{"compound": "Ge4Si3C", "space_group": "P3m1", "system": "Sn substituting for Ge (site 3 of 4), 1 in 16", "method": "DFT (LDA)", "density of states within about 0.4 eV of the Fermi level [states/eV per atom]": 0.109}
{"compound": "ordered NbMo1.5W0.5", "space_group": "P3m1", "method": "DFT-PBEsol", "density of states within about 0.4 eV of the Fermi level [states/eV per atom]": 0.564}
{"compound": "AgNO2", "space_group": "Imm2", "system": "two-dimensional crystal, N = 3 layers", "method": "HSE06@PBE", "calculated smallest direct gap [eV]": 2.940}
{"compound": "TaIrCo2", "space_group": "P4/mmm", "system": "neutral Ir vacancy, 32-atom cell", "method": "DFT-PBEsol", "density of states within about 0.4 eV of the Fermi level [states/eV per atom]": 0.902}